Computed values

When the SiH(GeH₃)₂-H cluster modelling SiGe, with its Si-H bond oxidized by H₂O₂ + HF in aqueous solution (3 more explicit waters, c(etchant) = 1 mol/L, etchant preassembled, oxidation in multiple steps) is calculated with ωB97M-V/C-PCM//B3LYP-D4 (remark: this method missed its lab check; the change with temperature is unreliable), the log10 of the Eyring rate per bond in s⁻¹ (80 °C, 1 mol/L of preassociated etchant) is -10.1.
When water-induced Ga–N bond scission in aqueous GaCl₂(H₂O)-NHGa(OH)₂(H₂O) (a molecular model of GaN) (+3 explicit H2O, pure H2O, hydrolysis) is calculated with LC-ωPBE-D3(BJ)/SMD//B3LYP-D4 (remark: this method missed its lab check; the change with temperature is unreliable; the metal has fewer neighbors than in many solids, so may react far more easily than its film; the metal may hold too few waters; ωB97M-V's barriers on metals are below measured ones; forms with a further bridge, which can be much lower, were left out), the log10 of the Eyring rate per bond in s⁻¹ (80 °C, in pure water) is 2.8 and the log10 of the Eyring rate per bond in s⁻¹ (160 °C, in pure water) is 3.0.
When water attack on the Si-O bond of Si(OH)₃-OH, assisted by NH₃, in aqueous solution (3 additional explicit water molecules, 1 M etchant, associative mechanism) is calculated with LC-ωPBE-D3(BJ)/SMD//B3LYP-D4 (remark: this method missed its lab check; the change with temperature is unreliable), the log10 of the Eyring rate per bond in s⁻¹ (80 °C, 1 mol/L of etchant) is 1.7.
We ran ωB97M-V/C-PCM//B3LYP-D4 on the aqueous cleavage of the Si-N bond of Si(OPO(OH)2)(OH)2-NHSiH3 (a cluster model of nitride in phosphoric acid) by HO2⁻ (keeping its O-O bond) (3 additional explicit water molecules, 1 M etchant, associative mechanism) (remark: this method missed its lab check; the change with temperature is unreliable; ωB97M-V's Si-N barriers are far below those from measured etch rates) and found that its log10 of the Eyring rate per bond in s⁻¹ (80 °C, 1 mol/L of etchant) is 2.3.
When wet H₃PO₄ etching of the Si–O bond in Si(CH₃)₂–O of the cyclic organosilicate low-k model Si(CH₃)₂O(SiH₂O), aqueous (3 additional explicit water molecules, 1 M etchant, associative mechanism) is calculated with PBE0-D3(BJ)/SMD//B3LYP-D4 (remark: this method missed its lab check; the change with temperature is unreliable), the log10 of the Eyring rate per bond in s⁻¹ (80 °C, 1 mol/L of etchant) is 3.6 and the log10 of the Eyring rate per bond in s⁻¹ (160 °C, 1 mol/L of etchant) is 3.5.
We ran PBE0-D3(BJ)/SMD//B3LYP-D4 on the F⁻ cleavage of the Si-O bond in Si(CH₂CH₂CF₃)(CH₃)₂-OSiH₃ in aqueous solution, a cluster representing a silylated oxide or low-k film (3 additional explicit water molecules, 1 M etchant, associative mechanism) (remark: this method missed its lab check; the change with temperature is unreliable) and found that its log10 of the Eyring rate per bond in s⁻¹ (80 °C, 1 mol/L of etchant) is -3.1.
When the aqueous cleavage of the Si-O bond of Si(CH3)2-O in the ring Si(CH3)2O(SiH2O)3 (a cluster model of a low-k organosilicate) by acid hydrolysis with H3O⁺ (3 additional explicit water molecules, 1 M etchant, associative mechanism) is calculated with PBE0-D3(BJ)/SMD//B3LYP-D4 (remark: this method missed its lab check; the change with temperature is unreliable; probably too high, as the hydronium must stay beside the bond), the log10 of the Eyring rate per bond in s⁻¹ (80 °C, 1 mol/L of etchant) is -4.0 and the log10 of the Eyring rate per bond in s⁻¹ (160 °C, 1 mol/L of etchant) is -2.6.
When the aqueous cleavage of the Ge-O bond of Ge(OH)3-OSiH3 (a cluster model of SiGe's oxide) by acid hydrolysis with H3O⁺ (6 further explicit waters, etchant at 1 mol/L, associative path) is calculated with ωB97M-V/C-PCM//B3LYP-D4 (remark: this method missed its lab check; the change with temperature is unreliable; probably too high, as the hydronium must stay beside the bond), the log10 of the Eyring rate per bond in s⁻¹ (80 °C, 1 mol/L of etchant) is 3.8 and the log10 of the Eyring rate per bond in s⁻¹ (160 °C, 1 mol/L of etchant) is 3.5.
We ran r²SCAN-D4/SMD//B3LYP-D4 on H₃O⁺-assisted hydrolysis of InCl₂(H₂O)–OIn(OH)₂(H₂O) (a cluster mimicking In₂O₃) at the In–O bond in water (reactants plus 3 explicit H2O, etchant conc. 1 M, hydrolysis route) (remark: this method missed its lab check; the change with temperature is unreliable; the metal has fewer neighbors than in many solids, so may react far more easily than its film; the metal may hold too few waters; ωB97M-V's barriers on metals are below measured ones; forms with a further bridge, which can be much lower, were left out) and found that its log10 of the Eyring rate per bond in s⁻¹ (80 °C, 1 mol/L of etchant) is 7.6 and its log10 of the Eyring rate per bond in s⁻¹ (160 °C, 1 mol/L of etchant) is 8.4.
We ran PBE0-D3(BJ)/SMD//B3LYP-D4 on the aqueous cleavage of the Si-H bond of SiH(GeH3)2-H (a cluster model of SiGe) by water (helped by NH3) (3 further explicit waters, etchant at 1 mol/L, associative path) (remark: this method missed its lab check; the change with temperature is unreliable; rough, as its top isn't a saddle) and found that its log10 of the Eyring rate per bond in s⁻¹ (80 °C, 1 mol/L of etchant) is -3.0.
When H₃O⁺-assisted hydrolysis of Si(OSiH₃)F₂–OSiH₃ (a cluster mimicking SiO₂) at the Si–O bond in water (2 additional explicit water molecules, 1 M etchant, associative mechanism) is calculated with PBE0-D3(BJ)/SMD//B3LYP-D4 (remark: this method missed its lab check; the change with temperature is unreliable; a lower path may exist; probably too high, as the hydronium must stay beside the bond), the log10 of the Eyring rate per bond in s⁻¹ (80 °C, 1 mol/L of etchant) is -1.6 and the log10 of the Eyring rate per bond in s⁻¹ (160 °C, 1 mol/L of etchant) is -0.6.
We ran PBE0-D3(BJ)/SMD//B3LYP-D4 on the aqueous cleavage of the Si-O bond of SiF2-O in the ring SiF2O(SiH2O) (a cluster model of strained SiO2) by H3PO4 (3 further explicit waters, etchant at 1 mol/L, associative path) (remark: this method missed its lab check; the change with temperature is unreliable) and found that its log10 of the Eyring rate per bond in s⁻¹ (80 °C, 1 mol/L of etchant) is 5.2 and its log10 of the Eyring rate per bond in s⁻¹ (160 °C, 1 mol/L of etchant) is 5.9.
When H₃PO₄-induced splitting of SiF₃-OSi(OH)₃ (SiO₂ model cluster) at its Si–O bond under aqueous conditions (1 additional explicit water molecule(s), etchant 1 mol/L, associative pathway) is calculated with r²SCAN-D4/SMD//B3LYP-D4 (remark: this method missed its lab check; the change with temperature is unreliable), the log10 of the Eyring rate per bond in s⁻¹ (80 °C, 1 mol/L of etchant) is 5.1 and the log10 of the Eyring rate per bond in s⁻¹ (160 °C, 1 mol/L of etchant) is 4.6.
We ran LC-ωPBE-D3(BJ)/SMD//B3LYP-D4 on the aqueous cleavage of the Si-B bond of SiH2(OH)-BH3⁻ (a cluster model of boron-doped silicon) by HF with H3O⁺ (direct mechanism with no adduct intermediate, 3 additional explicit waters, preformed etchant complex at 1 mol/L) (remark: this method missed its lab check; the change with temperature is unreliable) and found that its log10 of the Eyring rate per bond in s⁻¹ (80 °C, 1 mol/L of preassociated etchant) is 1.9.
We ran r²SCAN-D4/SMD//B3LYP-D4 on aqueous-phase scission of the silicon–oxygen bond in SiF₃-OSiH₃ (a molecular model for SiO₂) by the F⁻ ion (without additional explicit water molecules, etchant 1 mol L⁻¹, associative route) (remark: this method missed its lab check; the change with temperature is unreliable; rough, as its top isn't a saddle; with so few waters the barrier may be far off) and found that its log10 of the Eyring rate per bond in s⁻¹ (80 °C, 1 mol/L of etchant) is -8.1.
We ran ωB97M-V/C-PCM//B3LYP-D4 on the aqueous cleavage of the Si-O bond of Si(C(CH3)3)(OH)2-OSiH3 (a cluster model of a low-k film or a silane's monolayer) by water (helped by H3PO4) (3 additional explicit water molecules, 1 M etchant, associative mechanism) (remark: this method missed its lab check; the change with temperature is unreliable) and found that its log10 of the Eyring rate per bond in s⁻¹ (80 °C, 1 mol/L of etchant) is -8.0 and its log10 of the Eyring rate per bond in s⁻¹ (160 °C, 1 mol/L of etchant) is -6.1.
When Si–Si bond rupture in aqueous medium with HF₂⁻ as the etching species (silicon represented by the cluster SiH₂(SiH₃)–SiH₃) (6 additional explicit water molecules, 1 M etchant, associative mechanism) is calculated with r²SCAN-D4/SMD//B3LYP-D4 (remark: this method missed its lab check; the change with temperature is unreliable; rough, as its top isn't a saddle), the log10 of the Eyring rate per bond in s⁻¹ (80 °C, 1 mol/L of etchant) is -6.1.
We ran PBE0-D3(BJ)/SMD//B3LYP-D4 on the aqueous oxidation of the Ge-Ge bond of Ge(OGeH3)3-GeH3 (a cluster model of germanium under its native oxide) by HO2⁻ (microsolvated by 3 additional H2O, c(etchant) = 1 mol/L, oxidation in multiple steps) (remark: this method missed its lab check; the change with temperature is unreliable; ωB97M-V's barriers for Ge and SiGe are far above those from measured etch rates) and found that its log10 of the Eyring rate per bond in s⁻¹ (80 °C, 1 mol/L of etchant) is 1.8.
When the aqueous cleavage of the Si-Si bond of Si(OH)3-Si(OH)3 (a cluster model of silicon) by HF (3 further explicit waters, etchant at 1 mol/L, associative path) is calculated with LC-ωPBE-D3(BJ)/SMD//B3LYP-D4 (remark: this method missed its lab check; the change with temperature is unreliable), the log10 of the Eyring rate per bond in s⁻¹ (80 °C, 1 mol/L of etchant) is -3.8.
We ran ωB97M-V/C-PCM//B3LYP-D4 on Si–Si bond rupture in aqueous medium with OH⁻ as the etching species (silicon represented by the cluster SiF₃–SiH₂F) (3 additional explicit water molecules, 1 M etchant, associative mechanism) (remark: this method missed its lab check; the change with temperature is unreliable) and found that its log10 of the Eyring rate per bond in s⁻¹ (80 °C, 1 mol/L of etchant) is 1.6.
We ran LC-ωPBE-D3(BJ)/SMD//B3LYP-D4 on the aqueous cleavage of the Si-Si bond of Si(OH)-Si at a corner of a ten-atom cage cut from silicon and capped with H, as on a (111) face (a cluster model of silicon) by water (helped by H3PO4) (3 further explicit waters, etchant at 1 mol/L, associative path) (remark: this method missed its lab check; the change with temperature is unreliable) and found that its log10 of the Eyring rate per bond in s⁻¹ (80 °C, 1 mol/L of etchant) is -6.4 and its log10 of the Eyring rate per bond in s⁻¹ (160 °C, 1 mol/L of etchant) is -4.7.
When the aqueous cleavage of the Ge-Ge bond of Ge(SiH3)2(OH)-GeH3 (a cluster model of SiGe) by OH⁻ (3 further explicit waters, etchant at 1 mol/L, associative path) is calculated with LC-ωPBE-D3(BJ)/SMD//B3LYP-D4 (remark: this method missed its lab check; the change with temperature is unreliable; ωB97M-V's barriers for Ge and SiGe are far above those from measured etch rates), the log10 of the Eyring rate per bond in s⁻¹ (80 °C, 1 mol/L of etchant) is -2.5.
We ran ωB97M-V/C-PCM//B3LYP-D4 on the aqueous oxidation of the Si-Si bond of SiF3-Si(SiH3)(GeH3)2 (a cluster model of SiGe) by HO2⁻ (3 further explicit waters, etchant at 1 mol/L, multistep oxidation) (remark: this method missed its lab check; the change with temperature is unreliable) and found that its log10 of the Eyring rate per bond in s⁻¹ (80 °C, 1 mol/L of etchant) is 7.3.
When HCl-induced Hf–O bond scission in Hf(OH)₃-OSi(OH)₃ (a cluster representing hafnium silicate) in water (via initial addition of the incoming ligand to the metal, 1 M etchant as a preformed complex, 3 added explicit waters) is calculated with LC-ωPBE-D3(BJ)/SMD//B3LYP-D4 (remark: this method missed its lab check; the metal has fewer neighbors than in many solids, so may react far more easily than its film; the metal may hold too few waters; ωB97M-V's barriers on metals are below measured ones; forms with a further bridge, which can be much lower, were left out), the log10 of the Eyring rate per bond in s⁻¹ (25 °C, 1 mol/L of preassociated etchant) is 0.5.
When the aqueous cleavage of the Si-N bond of Si(NHSiH3)2(NH2)-NH2 (a cluster model of silicon nitride) by two HF (3 further explicit waters, etchant at 1 mol/L, its parts already together, associative path) is calculated with r²SCAN-D4/SMD//B3LYP-D4 (remark: this method missed its lab check; the change with temperature is unreliable; ωB97M-V's Si-N barriers are far below those from measured etch rates), the log10 of the Eyring rate per bond in s⁻¹ (80 °C, 1 mol/L of preassociated etchant) is 7.5.
When the aqueous cleavage of the Si-N bond of Si(SiH3)3-NHSiH3 (a cluster model of silicon-rich nitride) by water (helped by H3PO4) (with 3 extra water molecules treated explicitly, 1 mol L⁻¹ etchant, direct pathway involving no adduct) is calculated with LC-ωPBE-D3(BJ)/SMD//B3LYP-D4 (remark: this method missed its lab check; the change with temperature is unreliable; ωB97M-V's Si-N barriers are far below those from measured etch rates), the log10 of the Eyring rate per bond in s⁻¹ (80 °C, 1 mol/L of etchant) is 5.8 and the log10 of the Eyring rate per bond in s⁻¹ (160 °C, 1 mol/L of etchant) is 5.2.
We ran LC-ωPBE-D3(BJ)/SMD//B3LYP-D4 on the attack of aqueous OH⁻ on the SiGe cluster model SiF₃-Si(SiH₃)₂GeH₃ with cleavage of the Si–Si bond (3 additional explicit water molecules, 1 M etchant, associative mechanism) (remark: this method missed its lab check; the change with temperature is unreliable) and found that its log10 of the Eyring rate per bond in s⁻¹ (80 °C, 1 mol/L of etchant) is 2.4.
When the H₂O₂-induced oxidation in water of the Ga–Sb linkage in a Ga(OH)₂(H₂O)–SbH₂ cluster representing GaSb (microsolvated by 3 additional H2O, c(etchant) = 1 mol/L, oxidation in multiple steps) is calculated with LC-ωPBE-D3(BJ)/SMD//B3LYP-D4 (remark: this method missed its lab check; B3LYP-D4 and ωB97M-V disagree, so the saddle may be misplaced; the metal has fewer neighbors than in many solids, so may react far more easily than its film; the metal may hold too few waters; ωB97M-V's barriers on metals are below measured ones), the log10 of the Eyring rate per bond in s⁻¹ (25 °C, 1 mol/L of etchant) is -9.8.
We ran r²SCAN-D4/SMD//B3LYP-D4 on the H₃O⁺-assisted cleavage of the Si–N bond of SiH(OH)₂-NHSiH₃ (a Si3N4 model cluster) by H₃PO₄ in water (associative mechanism, 3 additional explicit waters, preformed etchant complex at 1 mol/L) (remark: this method missed its lab check; the change with temperature is unreliable; ωB97M-V's Si-N barriers are far below those from measured etch rates) and found that its log10 of the Eyring rate per bond in s⁻¹ (80 °C, 1 mol/L of preassociated etchant) is 8.6 and its log10 of the Eyring rate per bond in s⁻¹ (160 °C, 1 mol/L of preassociated etchant) is 7.6.
When the tin silicate model compound SiF₃-OSn(OH)₃ undergoing Si–O rupture through acidic hydrolysis with H₃O⁺ in aqueous medium (3 additional explicit water molecules, 1 M etchant, associative mechanism) is calculated with r²SCAN-D4/SMD//B3LYP-D4 (remark: this method missed its lab check; the change with temperature is unreliable; a structure keeps a stray imaginary mode; the metal has fewer neighbors than in many solids, so may react far more easily than its film; the metal may hold too few waters; forms with a further bridge, which can be much lower, were left out), the log10 of the Eyring rate per bond in s⁻¹ (80 °C, 1 mol/L of etchant) is 7.6 and the log10 of the Eyring rate per bond in s⁻¹ (160 °C, 1 mol/L of etchant) is 8.3.
We ran PBE0-D3(BJ)/SMD//B3LYP-D4 on Si–Si bond cleavage in the silicon cluster model SiF₃-SiH₃ by OH⁻ in the presence of N(CH₃)₄⁺ in aqueous solution (associative mechanism, 3 additional explicit waters, preformed etchant complex at 1 mol/L) (remark: this method missed its lab check; the change with temperature is unreliable) and found that its log10 of the Eyring rate per bond in s⁻¹ (80 °C, 1 mol/L of preassociated etchant) is 1.7.
When the SiH₃-H + H₂SO₅ reaction (Si–H oxidation, aqueous) (extra explicit H2O: 3, etchant: 1 M and preassociated, oxidation: single-step) is calculated with ωB97M-V/C-PCM//B3LYP-D4 (remark: this method missed its lab check; the change with temperature is unreliable; B3LYP-D4 and ωB97M-V disagree, so the saddle may be misplaced; probably too high, as this functional overestimates saddles with a long O-O bond), the log10 of the Eyring rate per bond in s⁻¹ (80 °C, 1 mol/L of preassociated etchant) is -11.9 and the log10 of the Eyring rate per bond in s⁻¹ (130 °C, 1 mol/L of preassociated etchant) is -9.6.